DFT (PBE) gives Be1 Cd2 O3 (space group Imm2, #44) a density of 6.060 g/cc, an average nearest-neighbor distance ⟨dNN⟩ of 1.857 Å, an a-axis lattice constant of 3.194 Å, a unit-cell parameter b of 9.971 Å, a unit-cell parameter c of 4.850 Å and a mean bond length between the Cd site and its 4 nearest neighbours of 2.219 Å.
PBE+D3(BJ) gives Hf1 S8 V1 W2 (space group Pmm2, #25) a density of 6.549 g/cc, an average nearest-neighbor distance ⟨dNN⟩ of 2.405 Å, an a-axis lattice constant of 3.219 Å, a unit-cell parameter b of 11.92 Å, a unit-cell parameter c of 5.640 Å and a mean bond length between the Hf site and its 6 nearest neighbours of 2.499 Å.